| formula | space group | system | functional | remark | result |
|---|---|---|---|---|---|
| Si22C22O33H66 model of organosilicate glass (SiCOH) with a methyl-to-silicon ratio of 1 | - | reaction Si-CH3 + H2S → Si-SH + CH4 of one molecule with one Si-CH3 bond, one bond selected for low E_TS, r = 1.84 Å, θ(Si–C–X) = 111°/111°/112°, nearest neighbors of attacked Si: 3 O and 1 C, of leaving C: 3 H and 1 Si | r²SCAN on r²SCAN+rVV10 geometries | barely checked against measurements; the glass is a bond-switching model; probably about 0.2 eV too low, to judge by coupled cluster on molecules | transition-state energy relative to the gas-phase molecule and pristine glass 2.14 eV; activation energy relative to the molecule's lowest-energy state next to the bond 2.32 eV |
| SiO2(101) (α-cristobalite, 4.9 single silanols/nm²) | - | band of the O-H stretch of weakly hydrogen-bonded OH bonded to Si (the 2nd highest in wavenumber of 3 such; one mode per cell) at the reacting site after the step O-H* + HfI4 → O-HfI3* + HI, 1.6 nm² per periodic cell | DFT (PBEsol) | not checked against measurements; the product may have lower forms | IR band intensity per simulation cell (electric field along the surface normal) 250 km/mol |
| outward diffusion of H at the Al-terminated Al3Ti(110) surface | - | the most weakly bound atom of an adsorbed layer of 10.0 H atoms/nm² (7 per cell), with the others left on the surface, from its most stable site up to 2.15 Å deep to that on the surface, no tunneling | BEEF-vdW + harmonic transition-state theory on rescaled rev-vdW-DF2 geometries and vibrations | not checked against measurements | log₁₀[k(200 °C)/s⁻¹] 11.7; log₁₀[k(300 °C)/s⁻¹] 12.0; log₁₀[k(400 °C)/s⁻¹] 12.2 |
| interstitial hydrogen in amorphous indium gallium oxide (In:Ga = 1:1) | - | simulation cell of 180 atoms, sample ID 8 | HSE06 + transition-state theory with r²SCAN prefactors | a learned potential made the glass; the activation energy is too high, to judge by measurements | base-10 logarithm of the defect diffusivity in cm²/s at 100 °C in the +1 charge state -20.9 |
| Ru(acac)2(CO)2* ⟶ Ru(CH3C(O)CHC(CH2)O)(acac)(CO)2* + H* over Ru(10-15) at a precoverage of 10.6 B nm⁻² | - | 1.69 nm² cell, acac: acetylacetonate | harmonic transition-state theory on rev-vdW-DF2 | this method missed its lab check on clean surfaces' barriers; the surface itself rearranges; the search may have missed a lower arrangement of the layer; may be too fast, as any rise to the separated fragments isn't counted | log₁₀ of the forward rate constant k_f (s⁻¹) at 200 °C 9.5; log₁₀ of the forward rate constant k_f (s⁻¹) at 300 °C 10.0; log₁₀ of the forward rate constant k_f (s⁻¹) at 400 °C 10.5 |
| β-Ga2O3 | C2/m | N on O's site next to a vacancy of Ga, on the Ga site with 4 O neighbours at a mean 1.84 Å and the O site with 3 Ga neighbours at a mean 1.87 Å, net spin 1 μB at charge -1 and 0 μB at charge -2, in a metastable form at charge -2 | r²SCAN + one-dimensional multiphonon theory with HSE06 coupling | one charge is never the lowest (negative U); a lower electronic state was found; the host also self-traps holes; from an extrapolated curve; other routes probably dominate; such values missed their lab check badly, and real capture can be far faster | direct MPE hole capture cross section at 300 K (initial charge -2) 8e-18 cm² |
| gas-phase reaction Al(C2H5)2(OH) + H2O → Al(C2H5)(OH)2 + C2H6 | - | - | transition-state theory with Eckart tunneling on PW6B95-D3(BJ)//ωB97X-D3(BJ) | the same calculation in ωB97M-V missed its lab check on rates; overstated, as the saddle lies below the reactants | log10 rate constant (cm3 molecule-1 s-1, 100 °C, high-P limit) -12.9; log10 rate constant (cm3 molecule-1 s-1, 200 °C, high-P limit) -13.0; log10 rate constant (cm3 molecule-1 s-1, 300 °C, high-P limit) -13.1; log10 rate constant (cm3 molecule-1 s-1, 400 °C, high-P limit) -13.1 |
| p(2×2)-O/Ir(111) (0.25 ML, fcc hollow) | - | C atom (in C6H19N3Si; bonded to 3 H and N; one of 6 alike) of reacted SiH(NMe2)3 (rearranged), adsorbed at a surface density of 0.98 × 10¹⁴ per cm² | r²SCAN ΔSCF on r²SCAN+rVV10 geometries | not checked against measurements; other products may be lower | ΔBE(C 1s) vs. C bonded to 3 H and N in SiH(NMe2)3(g) (adsorbate-free surface work function added) 0.19 eV |
| SiC | No. 186 | Mo_Si at an a-type edge threading dislocation, 4H crystal, dislocation running along [0001], b = 1/3⟨11-20⟩, plane of glide (1-100), energetically preferred core of those found, line coverage of one defect per 10.1 Å | r2SCAN meta-GGA | - | nearest-neighbor distance of Mo in bulk, q = 0 2.03 angstrom; Löwdin charge of Mo in the bulk, charge state 0 0.96 e; Hirshfeld moment on the Mo atom in the bulk crystal (q = 0) 1.46 μ_B; defect-induced volume change upon relaxation in the bulk, charge 0 7.6 Å^3 |
| amorphous In-Ga-Zn-O (In:Ga:Zn = 2:1:1) | - | Zn atom (bonded to 4 O; 2.91 Å from the defect) at interstitial H (charge +1; as a hydroxyl; nearest metals Zn at 2.5 Å, In at 2.6 Å, Zn at 2.7 Å, Ga at 2.9 Å and Zn at 2.9 Å) | r2SCAN meta-GGA | such values missed their lab check; a learned potential made the glass; includes a lasting rearrangement of the glass | nuclear quadrupole coupling constant C_Q of ⁶⁷Zn -20.3 MHz; EFG asymmetry parameter η 0.52 |
| gaseous TiMeF3 | - | name: trifluoro(methyl)titanium | binary-encounter-Bethe (BEB) theory on G0W0 levels//ωB97X-D3(BJ) | not checked against measurements | electron-impact ionization rate constant (Maxwellian EEDF, T_e = 2 eV) 6.5e-17 m³/s; electron-impact ionization rate constant (Maxwellian EEDF, T_e = 3 eV) 7.9e-16 m³/s; electron-impact ionization rate constant (Maxwellian EEDF, T_e = 5 eV) 7.2e-15 m³/s; electron-impact ionization rate constant (Maxwellian EEDF, T_e = 10 eV) 4.9e-14 m³/s |
| C | Fd-3m | As on C's site next to interstitial C, charge +2, spin 1/2, about Cs symmetry, nucleus: C with 3 C at 1.40 to 1.49 Å and 1 As at 1.82 Å, 2.15 Å from the atom with the most spin | DD-PBE0 on HSE06 geometries | - | isotropic HFCC for ¹³C 77.2 MHz; dipolar ¹³C hyperfine coupling constant T (A∥ = a_iso + 2T) 11.1 MHz; Voronoi spin population of the atom 0.086 electrons |
| pristine Rh(111) | - | Cl atom (in Cl2MoO; bonded to Mo) of reacted MoOCl4 (split into Cl2MoO (on Rh) and 2 × Cl (on Rh)), adsorbed at a surface density of 1.01 × 10¹⁴ per cm² | RPBE ΔSCF on r²SCAN+rVV10 geometries | not checked against measurements; other products may be lower | ΔBE(Cl 2p3/2) vs. Cl bonded to Mo in MoOCl4(g) (adsorbate-free surface work function Φ added) -2.48 eV |
| fluorinated m-HfO2(-111), F areal density 18.3 × 10¹⁴ cm⁻² | - | ligand transfer F* + Al(CH3)3 → CH3* + AlF(CH3)2, which hands CH3 to a top Hf atom (originally bonded to 5 F and 3 O; already with 1 CH3 in place of as many F), 1.31 nm² slab cell | r²SCAN+rVV10 | the starting surface has a lower form; the surface is metastable, as it has a lower form | ZPVE correction to the activation barrier from the adsorbed state 0.04 eV; zero-point correction to the apparent activation barrier, measured from the separated reactants 0.08 eV; zero-point energy correction to the pre-reaction adsorption energy 0.04 eV |
| α-Al2O3 | R-3c | Hf on Al's site next to a vacancy of O, charge -2, spin 1/2, about C1 symmetry, nucleus: Al with 5 O at 1.85 to 2.13 Å, 2.59 Å from the atom with the most spin | DD-PBE0 on HSE06 geometries | - | quadrupole coupling constant C_Q(²⁷Al) -16.9 MHz; Voronoi spin population of the atom 0.060 electrons |
| bare wurtzite ZnO(10-10) | - | ordered monolayer of the alcohol C8H18O (R-OH → RO* + H*, R = octyl, H* on a surface anion), coverage 3.98 molecules nm⁻², 2 per surface cell | BEEF-vdW on rev-vdW-DF2 geometries | not checked against measurements; protons moved, so the layer isn't quite the equation's product | energy of reaction per attached molecule starting from the unfunctionalised substrate and the gas (negative if downhill) -1.59 eV |
| gas-phase reaction Cr(PF3)4 → Cr(PF3)3 + PF3 | - | - | a collision-limit estimate on CCSD(T)//PBE0-D3(BJ) | not checked against measurements; a ground state's spin is unsure | log10 of the upper-bound first-order rate constant (s⁻¹) in the high-pressure limit at 200 °C 2.4 |
| slab model of the orthorhombic Pca21 HfO2 (100) surface (free-standing, 6 cation layers) | - | polarization along c, 1×2 in-plane cell, no adsorbates, 1 Zr-for-Hf substitutions per 51 Å² cell, dopants one cation layer below the surface | PBEsol on r²SCAN+rVV10 geometries | the same calculation in r2SCAN+rVV10 missed its lab check | segregation energy from the film's middle (negative if favorable) -0.015 eV per Zr |
| reaction Al(C2H5)(Cp)* → Al(Cp)* + C2H5* on Al/Cu-terminated η2-CuAl(001) (axes b < c < a) | - | - | optB88-vdW//rev-vdW-DF2 | this method puts whole depositions too far uphill | energy change of the surface reaction, each species adsorbed on its own -0.08 eV |
| zinc-blende GaAs | - | Sc atom occupying a Ga lattice site, charge state 0 | r2SCAN meta-GGA | such values missed their lab check, which had only other elements; one k-point can split like atoms by about 0.3 eV | Ga 2p ΔBE (initial state, defective minus perfect crystal, 3-atom average at 4.0 Å from the defect center) 0.01 eV; Ga 2p ΔBE (initial state, defective minus perfect crystal, 8-atom average at 4.1 Å from the defect center) 0.00 eV |
| bare β-Si3N4(0001) | - | surface N atom (bonded to 2 Si, and to Si of the adsorbate; 0.2 Å below the adsorbate-free surface's top heavy atom) beside intact adsorbed SiH2(NHtBu)2, coverage 0.67 per nm² | r²SCAN ΔSCF on r²SCAN+rVV10 geometries | its lab check passed, but had no case like this; the surface is metastable, as it has a lower form; partly dissociated, with a bond stretched by over 18%; at best metastable, as a reacted form is lower | BE(N 1s) relative to E_vac of the surface prior to adsorption (single-line experimental calibration) 402.91 eV; XPS chemical shift of N 1s from the substrate component 0.27 eV; initial-state N 1s chemical shift referenced to the substrate signal 0.18 eV; N 1s final-state shift vs. the substrate line 0.09 eV |
| amorphous InZnO_x (In/Zn = 2/1) | - | Zn atom (bonded to 5 O; 3.82 Å from the defect) at an O vacancy (charge 0; the missing O was bonded to 3 In and 1 Zn; nearest metals Zn at 1.8 Å, In at 1.8 Å, In at 2.5 Å, In at 2.7 Å and Zn at 3.8 Å) | HSE06 on r²SCAN geometries | such values missed their lab check; a learned potential made the glass | nuclear quadrupole coupling constant C_Q of ⁶⁷Zn -19.4 MHz |
| gaseous Zr(NMe2)(OH) | - | name: (dimethylamido)(hydroxo)zirconium | binary-encounter-Bethe (BEB) theory on G0W0 levels//ωB97X-D3(BJ) | not checked against measurements; a ground state's spin is unsure; spin-contaminated | electron-impact ionization rate constant (Maxwellian EEDF, T_e = 2 eV) 2.9e-15 m³/s; electron-impact ionization rate constant (Maxwellian EEDF, T_e = 3 eV) 1.2e-14 m³/s; electron-impact ionization rate constant (Maxwellian EEDF, T_e = 5 eV) 4.4e-14 m³/s; electron-impact ionization rate constant (Maxwellian EEDF, T_e = 10 eV) 1.6e-13 m³/s |
| the aqueous reaction CH3C(O)OOH + Si(OH)3(SbH2) → CH3COOH + Si(OH)3(OSbH2) | - | undissociated molecules at 1 mol/L in pure water, no explicit solvent | DLPNO-CCSD(T)/CBS//B3LYP-D4 plus ωB97M-V/SMD solvation | checked against only a few measurements | G(products) − G(reactants) at 25 °C -444.9 kJ mol⁻¹ |